Crystal; Symmetry; Method; Remark; ΔE_mix vs. Cmc21 ScTaO4 and Cmc21 InTaO4 [meV atom⁻¹]
In1 O8 Sc1 Ta2; Cm; MACE-MPA-0 (machine-learned potential); doubtful: the cell and its end members may not have kept one structure; 15.24